Calculated properties

| formula | symmetry | case | method | remark | result | experiment |
|---|---|---|---|---|---|---|
| Mo_Zr in free-standing monolayer 1T-ZrSe₂ | - | - | dielectric-dependent range-separated hybrid r2SCAN | the defect holds the carrier little better than the perfect sheet does; such values missed their lab check | transition level above valence band (+2/+1) -0.07 eV; transition level below conduction band (+2/+1) 1.89 eV; transition level relative to the vacuum level (+2/+1) -6.57 eV | - |
| beta-Ga2O3 | C2/m | Re on Ga's site, in its lowest form at each charge | DD-r2SCAN | not checked against measurements | transition level above valence band (+2/+1) 2.25 eV; pressure coefficient of the transition level's height above the valence band (+2/+1) 3 meV/GPa; pressure coefficient of the transition level's depth below the conduction band (+2/+1) 42 meV/GPa | - |
| monoclinic HfO₂ | - | Ru in an interstitial position, total spin moment of 1 μB in the +1 charge state and 0 μB in the 0 charge state | DD-r2SCAN | - | transition level above valence band (+1/0) 4.48 eV; transition level below conduction band (+1/0) 2.10 eV | - |
| Ga vacancy (V_Ga) in an unsupported GaS monolayer | - | - | rev-vdW-DF2 | one charge is never the lowest in HSE06 (negative U); such values missed their lab check | transition level above valence band (+1/0) 0.39 eV; transition level below conduction band (+1/0) 2.04 eV; transition level relative to the vacuum level (+1/0) -6.06 eV; transition level above valence band (0/-1) 0.68 eV; transition level below conduction band (0/-1) 1.75 eV; transition level relative to the vacuum level (0/-1) -5.76 eV | - |
| c-BN | - | N vacancy, lowest formation energy configuration for each q | HSE06 | not checked against measurements | transition level above valence band (0/-1) 4.68 eV; pressure coefficient of the transition level's height above the valence band (0/-1) 1 meV/GPa; pressure coefficient of the transition level's depth below the conduction band (0/-1) 2 meV/GPa | - |
| trigonal Te | - | substitutional H dopant | DD-RSH-CAM | an unsure finite-size correction; spin-orbit coupling matters here, and is left out; a charge may not be stable; this method missed its lab check | transition level above valence band (+1/-1) 0.04 eV; transition level below conduction band (+1/-1) 0.40 eV | - |
| β-Si3N4 | P63/m | Zr on Si's site, in its lowest form at each charge | r2SCAN | not checked against measurements | transition level above valence band (0/-1) 3.85 eV; pressure coefficient of the transition level's height above the valence band (0/-1) 11 meV/GPa; pressure coefficient of the transition level's depth below the conduction band (0/-1) 4 meV/GPa | - |
| diamond cubic Si | Fd3̄m | substitutional B dopant neighboring Fe in an interstitial position, lowest formation energy configuration for each q | HSE06 | - | transition level above valence band (+1/0) 0.08 eV; pressure coefficient of the transition level's height above the valence band (+1/0) -16 meV/GPa; pressure coefficient of the transition level's depth below the conduction band (+1/0) -2 meV/GPa | - |
| HfZrO₄ (hafnium zirconium oxide) | P2₁ | C at the O position, ordered alloy, lattice site 2a, coordination shell Zr ×2, Hf ×2, O ×4 at avg. 2.38 Å | r2SCAN with HSE06 band edges | the host's gap may be too narrow | transition level above valence band (+4/+3) 2.66 eV; transition level below conduction band (+4/+3) 3.04 eV; transition level above valence band (+3/+1) 2.79 eV; transition level below conduction band (+3/+1) 2.92 eV; transition level above valence band (-1/-2) 2.96 eV; transition level below conduction band (-1/-2) 2.75 eV | - |
| wurtzite ZnO | P63mc | Li on Zn's site, in its lowest form at each charge | DD-r2SCAN | not checked against measurements | transition level above valence band (0/-1) 0.47 eV; pressure coefficient of the transition level's height above the valence band (0/-1) 2 meV/GPa; pressure coefficient of the transition level's depth below the conduction band (0/-1) 14 meV/GPa | ZnO (P63mc): defect level above the valence band = 300 meV (for Li, acceptor, Zn site) |
| Ti on S's site in free-standing monolayer 1T-SnS2 | - | - | r2SCAN+rVV10 + spin-orbit coupling | the same atoms are lower as another defect; such values missed their lab check | transition level above valence band (+1/0) 1.23 eV; transition level below conduction band (+1/0) 0.72 eV; transition level relative to the vacuum level (+1/0) -5.88 eV; transition level above valence band (0/-1) 1.83 eV; transition level below conduction band (0/-1) 0.12 eV; transition level relative to the vacuum level (0/-1) -5.28 eV | - |
| wurtzite GaN | P63mc | interstitial Cu | HSE06 + a hydrogenic model with r2SCAN's band mass | a lower state may be missing; less sure for a partly filled d or f shell; the host's gap may be too narrow; this method missed its lab check | transition level above valence band (+1/0) 3.19 eV; transition level below conduction band (+1/0) 0.03 eV | - |
| zinc-blende SiGe | - | Ge vacancy, ordered alloy, total magnetic moment 0 μB for q = 0 and 1 μB for q = -1 | HSE06 | the same atoms are lower as another defect; the spin is unsure | transition level above valence band (0/-1) 0.52 eV; transition level below conduction band (0/-1) 0.57 eV | - |
| Ge-I | - | substitutional Br dopant | HSE06 | an unsure finite-size correction; not converged with the cell's size; spin-orbit coupling matters here, and is left out; a charge may not be stable; this method missed its lab check | transition level above valence band (0/-1) 0.66 eV; transition level below conduction band (0/-1) 0.10 eV | - |
| substitutional defect S_W in an unsupported 2H-WS₂ sheet one monolayer thick | - | - | dielectric-dependent range-separated hybrid r2SCAN | an unsure charge correction; such values missed their lab check | transition level above valence band (-1/-2) 3.11 eV; transition level below conduction band (-1/-2) -0.18 eV; transition level relative to the vacuum level (-1/-2) -3.32 eV | - |
| sapphire (Al₂O₃) | - | B at the Al position | G0W0@r2SCAN + r2SCAN relaxation energies | a charge may not be stable; the host's gap may be too narrow; not converged with the cell's size; not checked against measurements | transition level above valence band (0/-1) 7.99 eV; transition level above valence band (-1/-2) 7.82 eV | - |